How well do first-principles methods describe Sr2ZrMnO6 (Fm-3m)?

### Lattice constant a
| source | value | notes |
|---|---|---|
| lab | 7.84 Å | double perovskite |
| PBE+U | 7.997 Å | calculated |